Calculated properties

(0001) surface of β-Si3N4 covered with NH2 (6.0 nm⁻²) and NH (6.0 nm⁻²), reaction Ta-N-H* + TiCl4 → Ta-N-TiCl3* + HCl (next cycle's ligand exchange; following N-H* + TaCl5 → N-TaCl4* + HCl and then N-TaCl4* + NH3 → N-TaCl3(NH2)* + HCl and then N-TaCl3(NH2)* + NH3 → N-TaCl2(NH2)2* + HCl and then N-TaCl2(NH2)2* + NH3 → N-TaCl(NH2)3* + HCl and then N-TaCl(NH2)3* + NH3 → N-Ta(NH2)4* + HCl; the grafted Ta is bonded to one NH of the surface), simulation cell of area 1.50 nm² | r2SCAN+rVV10 (remark: this method missed its lab check on barriers; a higher saddle may lie on the way; the saddle covers only a later part of the step) | forward energy barrier from the beginning of the minimum-energy path 1.30 eV | transition-state energy relative to the separated reactants -0.87 eV | overall activation energy (maximum energy increase from any state to any later state, including desorption) 1.68 eV
Si(100)-(2×1), with one H on each dimer atom, reaction Si-H* + Mn(iPr-amd)2 → Si-Mn(iPr-amd)* + HiPr-amd (ligand exchange on a hydrogen-ended surface; iPr-amd = N,N'-diisopropylacetamidinato), 1.18 nm² cell | RPBE//r2SCAN+rVV10 (remark: not checked against measurements; crowded by its periodic images) | surface reaction barrier from the adsorbed reactant, E_act 0.86 eV | transition-state energy relative to the separated reactants 2.68 eV | reverse barrier from the adsorbed products 0.99 eV
α-cristobalite SiO2(101) surface with 4.9 single silanol groups/nm², reaction OH* + NH3 → NH2* + H2O (surface group's replacement), simulation cell of area 1.63 nm² | HSE06-D3(BJ)//r2SCAN+rVV10 (remark: not checked against measurements; a higher saddle may lie on the way) | E(TS) − E(adsorbed reactants) 1.76 eV | transition-state energy relative to the separated reactants 1.05 eV | reverse barrier from the adsorbed products 1.37 eV
dimerized Ge(100)-(2×1) with one terminal Ge-H bond per dimer atom, etch step (*Ge)2(*GeH)GeCl + HF(g) → (*Ge)2GeClF + *GeH2 (HF breaking the Ge-Ge dimer bond), in-plane cell area of 1.28 nm² | HSE06-D3(BJ)//r2SCAN+rVV10 (remark: r2SCAN+rVV10 missed its lab check on barriers) | E(TS) − E(adsorbed reactants) 1.59 eV | transition-state energy relative to the separated reactants 1.27 eV | E_a,rev 1.56 eV